Ge2SSe, sheet, +1% uniaxial strain along a shortest lattice vector by DFT (LDA) (remark: without LO-TO splitting) → top optical phonon 309 cm⁻¹
LaBi2O4Cl (space group No. 123) by DFT-PBEsol (remark: without LO-TO splitting) → top optical phonon 505 cm⁻¹